Computed values

gaseous BMeEt, name: ethyl(methyl)boron by binary-encounter-Bethe (BEB) theory on Hartree-Fock orbitals with an ωB97M-V threshold (remark: not checked against measurements) => electron-impact TICS at 8 eV 0.171 Å², electron-impact TICS at 10 eV 0.525 Å², electron-impact TICS at 12 eV 0.819 Å², electron-impact TICS at 15 eV 1.59 Å², electron-impact TICS at 20 eV 4.00 Å², electron-impact TICS at 30 eV 7.46 Å²
gaseous Ni(CO)2(NMe3), name: dicarbonyl(trimethylamine)nickel by binary-encounter-Bethe (BEB) theory on Hartree-Fock orbitals with an ωB97M-V threshold (remark: not checked against measurements; its ionization threshold is unsure; Hartree-Fock's electronic state may differ from DFT's) => electron-impact TICS at 8 eV 0.127 Å², electron-impact TICS at 10 eV 0.345 Å², electron-impact TICS at 12 eV 0.680 Å², electron-impact TICS at 15 eV 1.47 Å², electron-impact TICS at 20 eV 4.42 Å², electron-impact TICS at 30 eV 10.1 Å²
gaseous CuCp(NCMe), name: (acetonitrile)(cyclopentadienyl)copper by binary-encounter-Bethe (BEB) theory on Hartree-Fock orbitals with an ωB97M-V threshold (remark: not checked against measurements; Hartree-Fock's electronic state may differ from DFT's) => electron-impact TICS at 8 eV 0.642 Å², electron-impact TICS at 10 eV 1.66 Å², electron-impact TICS at 12 eV 2.53 Å², electron-impact TICS at 15 eV 4.26 Å², electron-impact TICS at 20 eV 7.76 Å², electron-impact TICS at 30 eV 13.6 Å²
gaseous NiCp(allyl), name: (allyl)(cyclopentadienyl)nickel by binary-encounter-Bethe (BEB) theory on Hartree-Fock orbitals with an ωB97M-V threshold (remark: not checked against measurements; its ionization threshold is unsure; Hartree-Fock's electronic state may differ from DFT's) => electron-impact TICS at 8 eV 0.260 Å², electron-impact TICS at 10 eV 1.00 Å², electron-impact TICS at 12 eV 1.99 Å², electron-impact TICS at 15 eV 3.63 Å², electron-impact TICS at 20 eV 7.20 Å², electron-impact TICS at 30 eV 12.9 Å²
gaseous SrMe2, name: dimethylstrontium by binary-encounter-Bethe (BEB) theory on Hartree-Fock orbitals with an ωB97M-V threshold (remark: not checked against measurements) => electron-impact TICS at 8 eV 0.272 Å², electron-impact TICS at 10 eV 1.39 Å², electron-impact TICS at 12 eV 2.44 Å², electron-impact TICS at 15 eV 4.52 Å², electron-impact TICS at 20 eV 7.37 Å², electron-impact TICS at 30 eV 10.5 Å²
gaseous SnCpMe3, name: (cyclopentadienyl)trimethyltin by binary-encounter-Bethe (BEB) theory on Hartree-Fock orbitals with an ωB97M-V threshold (remark: not checked against measurements) => electron-impact TICS at 8 eV 0.0144 Å², electron-impact TICS at 10 eV 0.676 Å², electron-impact TICS at 12 eV 1.82 Å², electron-impact TICS at 15 eV 3.97 Å², electron-impact TICS at 20 eV 9.32 Å², electron-impact TICS at 30 eV 16.9 Å²
gaseous Si(OEt), name: ethoxosilicon by binary-encounter-Bethe (BEB) theory on Hartree-Fock orbitals with an ωB97M-V threshold (remark: not checked against measurements) => electron-impact TICS at 8 eV 0.470 Å², electron-impact TICS at 10 eV 1.01 Å², electron-impact TICS at 12 eV 1.51 Å², electron-impact TICS at 15 eV 2.53 Å², electron-impact TICS at 20 eV 4.64 Å², electron-impact TICS at 30 eV 7.69 Å²
gaseous Al(tBu), name: (tert-butyl)aluminium by binary-encounter-Bethe (BEB) theory on Hartree-Fock orbitals with an ωB97M-V threshold (remark: not checked against measurements) => electron-impact TICS at 8 eV 0.351 Å², electron-impact TICS at 10 eV 1.20 Å², electron-impact TICS at 12 eV 2.01 Å², electron-impact TICS at 15 eV 3.64 Å², electron-impact TICS at 20 eV 6.93 Å², electron-impact TICS at 30 eV 11.3 Å²
gaseous MoCpH2, name: (cyclopentadienyl)dihydridomolybdenum by binary-encounter-Bethe (BEB) theory on Hartree-Fock orbitals with an ωB97M-V threshold (remark: not checked against measurements; Hartree-Fock's electronic state may differ from DFT's) => electron-impact TICS at 8 eV 0.0245 Å², electron-impact TICS at 10 eV 0.391 Å², electron-impact TICS at 12 eV 1.41 Å², electron-impact TICS at 15 eV 3.38 Å², electron-impact TICS at 20 eV 6.82 Å², electron-impact TICS at 30 eV 11.7 Å²
gaseous Ga(acac)2, name: bis(acetylacetonato)gallium by binary-encounter-Bethe (BEB) theory on Hartree-Fock orbitals with an ωB97M-V threshold (remark: not checked against measurements) => electron-impact TICS at 8 eV 0.835 Å², electron-impact TICS at 10 eV 1.30 Å², electron-impact TICS at 12 eV 2.12 Å², electron-impact TICS at 15 eV 3.96 Å², electron-impact TICS at 20 eV 9.45 Å², electron-impact TICS at 30 eV 18.7 Å²
gaseous CoCl(tmeda), name: chloro(tetramethylethylenediamine)cobalt by binary-encounter-Bethe (BEB) theory on Hartree-Fock orbitals with an ωB97M-V threshold (remark: not checked against measurements; its ionization threshold is unsure; Hartree-Fock's electronic state may differ from DFT's) => electron-impact TICS at 8 eV 0.575 Å², electron-impact TICS at 10 eV 1.02 Å², electron-impact TICS at 12 eV 2.05 Å², electron-impact TICS at 15 eV 4.03 Å², electron-impact TICS at 20 eV 8.74 Å², electron-impact TICS at 30 eV 16.4 Å²
gaseous As(vinyl)2, name: divinylarsenic by binary-encounter-Bethe (BEB) theory on Hartree-Fock orbitals with an ωB97M-V threshold (remark: not checked against measurements) => electron-impact TICS at 8 eV 0.107 Å², electron-impact TICS at 10 eV 0.470 Å², electron-impact TICS at 12 eV 1.25 Å², electron-impact TICS at 15 eV 2.97 Å², electron-impact TICS at 20 eV 5.83 Å², electron-impact TICS at 30 eV 9.93 Å²
gaseous AlH(NHMe), name: hydrido(methylamido)aluminium by binary-encounter-Bethe (BEB) theory on Hartree-Fock orbitals with an ωB97M-V threshold (remark: not checked against measurements) => electron-impact TICS at 8 eV 0.120 Å², electron-impact TICS at 10 eV 0.580 Å², electron-impact TICS at 12 eV 1.20 Å², electron-impact TICS at 15 eV 2.31 Å², electron-impact TICS at 20 eV 4.34 Å², electron-impact TICS at 30 eV 6.98 Å²